Calculated properties

Compound & System & Method & Remark & Hf 4f7/2 binding energy (referenced to the vacuum level of the adsorbate-free surface, calibrated to one measured line) [eV] \\
\hline
HfO$_{2}$(-111) (monoclinic, hydroxylated, 2.3 terminal OH nm⁻² + 2.3 bridging OH nm⁻²) & surface Hf atom (bonded to 6 O, and to F of the adsorbate; 1.6 Å below the adsorbate-free surface's top heavy atom) beside intact adsorbed SiF2, coverage 0.76 per nm² & r²SCAN ΔSCF on r²SCAN+rVV10 geometries & its lab check passed, but had no case like this; its calibration, in a metal, may not carry over; less sure for a transition metal in a compound & 21.73 \\